Computed values

formula  space group  case  theory  remark  result
gaseous SiCl3(acac)  -  name: (acetylacetonato)trichlorosilane  ωB97M-V//ωB97X-D3(BJ)  -  C 2p character of the vertically ionized orbital 45 %; O 2p character of the vertically ionized orbital 26 %; Cl 3p character of the vertically ionized orbital 25 %; RMS radius of the orbital vacated by vertical ionization 2.3 Å
aqueous Si(OH)<sub>3</sub>-CH<sub>2</sub>CH<sub>2</sub>SiH<sub>3</sub> + F⁻ reaction (Si-C cleavage, SiC or SiCO cluster model)  -  3 additional explicit H₂O, etchant at 1 mol L⁻¹, associative reaction path  r2SCAN-D4/SMD//B3LYP-D4  this method missed its lab check  G(reactant complex) − G(separated reactants) at 25 °C 4.7 kJ/mol; relative Gibbs energy of TS1 (Si-F formation, 25 °C, separated reactants taken as zero) 52.6 kJ/mol; ΔG(separated reactants → intermediate adduct) at 25 °C 38.1 kJ/mol; free energy of the second transition state (Si–C bond breaking and hydrogen transfer) relative to the isolated reactants at 25 °C 148.5 kJ/mol; ΔG(separated reactants → product complex) at 25 °C -71.8 kJ/mol
Ge-N bond-breaking reaction in wet etching of an oxidized germanium nitride surface (modeled as the cluster Ge(OH)<sub>3</sub>-NH<sub>2</sub>) by aqueous H<sub>3</sub>PO<sub>4</sub>  -  3 additional explicit H₂O, etchant at 1 mol L⁻¹, associative reaction path  ωB97M-V/C-PCM//B3LYP-D4  this method missed its lab check  ΔG‡ at 25 °C (maximum rise in G from the reactants or any prior minimum) 37.3 kJ/mol; log10 of the pseudo-first-order Eyring rate constant per bond in s⁻¹ at 25 °C and 1 mol/L etchant 6.3
pristine ruthenium (0001) substrate  -  surface Ru atom (bonded to 9 Ru, and to N and C of the adsorbate; 0.1 Å below the adsorbate-free surface's top heavy atom; one of 2 alike) beside intact adsorbed 1,3-dimethylimidazol-2-ylidene, areal coverage of 0.99 per square nanometer  r2SCAN+rVV10  -  minimum bond distance r<sub>min</sub>(Ru–Ru) 2.54 Å; longest Ru–Ru bond 2.84 Å; Ru–N bond length to the adsorbate 2.07 Å; Ru–C bond length to the adsorbate 2.35 Å
interstitial molecular O<sub>2</sub> in amorphous InGaZnO<sub>4</sub>  -  at a site beside a void where it rests at charge 0 as a triplet O2 molecule, with O bonded to Zn at 2.47 Å, and O bonded to In at 2.52 Å, In at 2.59 Å, Fermi level at the conduction band minimum, against O2 gas  HSE06 (relaxed in HSE06)  a learned potential made the glass; not checked against measurements, and a related check on crystals missed; without dispersion; one site in one model  E<sub>form</sub>, charge state 0 1.31 eV; E<sub>form</sub>, charge state -2 -0.31 eV
gas-phase dissociative electron attachment e⁻ + AlCl(NHMe) → Al(NHMe) + Cl⁻  -  -  B2GP-PLYP-D3(BJ)//ωB97X-D3(BJ)  not checked against measurements  thermodynamic threshold energy at 0 K -0.15 eV
gas-phase reaction cyclo[C(CH3)(SiI3)CHCHCHCH] → cyclo[CHCHCHCHCI(CH3)] + SiI2  -  -  ωB97M-V//PBE0-D3(BJ)  not checked against measurements  reaction enthalpy Δ<sub>r</sub>H at T = 298 K 271.3 kJ/mol
monoclinic HfO<sub>2</sub>  P2<sub>1</sub>/c  gold at the hafnium position, total magnetic moment 0 μB for q = -1 and 1 μB for q = -2  DD-r2SCAN  -  configuration coordinate displacement ΔQ for the -1/-2 transition 2.56 amu^½ Å; ΔR<sub>max</sub> between charge states -1 and -2 0.17 Å